First-principles data

Q: What does r2SCAN+SOC give for the (10-10) surface of Pd2Sn (P-62m) (12.8 Å film)?
A: The work function φ is 4.63 eV.

Q: What does PBEsol give for a thin (100)-oriented layer of Rh2AgSn2 (slab thickness of about 11 Å, indexed in the ordered cell, Rh atoms nearest the surface replaced with Pd)?
A: The work function φ is 4.78 eV.

Task: estimate the r2SCAN result for the (10-10) surface of WCr2 (P63/mmc) (4.1 Å film).
Answer: work function φ 4.65 eV

Task: estimate the vdW-DF2 result for the (101) surface of Ti3Ru2Au (P4/mmm) (11.6 Å film).
Answer: work function φ 4.20 eV

Q: What does r2SCAN give for the (100) face of tetragonal Y4NbN5 (I4, tetragonal) (thickness t = 11.2 Å)?
A: The work function φ is 2.06 eV.

Task: estimate the HSE06 result for the (110) face of tetragonal TiTaMo2 (P4mm, tetragonal) (thickness t = 11.1 Å).
Answer: work function φ 4.62 eV

Q: What does r2SCAN give for the (11-20) face of rhombohedral La2PTe (R3m, rhombohedral) (thickness t = 12.7 Å)?
A: The work function φ is 2.73 eV.

Q: What does HSE12s give for a (001) film of LuVO4 (about 8 Å thick (on the ordered crystal's own axes), with Se for the outermost O) (remark: doubtful: this k-mesh is coarse for a metal)?
A: The work function φ is 5.07 eV.

Q: What does PBEsol give for the (110) face of MnCu2Al Heusler alloy (Fm-3m, cubic) (thickness t = 8.3 Å)?
A: The work function φ is 4.62 eV.

Q: What does PBEsol give for the (001) face of monoclinic Y2Nb2C3 (C2/m, monoclinic) (thickness t = 10.9 Å)?
A: The work function φ is 3.61 eV.

Q: What does r2SCAN+SOC give for the (001) face of tetragonal ordered Hf0.6Ti0.4N (I4/mmm, tetragonal) (thickness t = 11.0 Å)?
A: The work function φ is 2.11 eV.

Task: estimate the PBEsol result for the (11-20) face of hexagonal ordered Mg2PdGa0.5Al0.5 (P-6m2, hexagonal) (thickness t = 6.6 Å).
Answer: work function φ 4.05 eV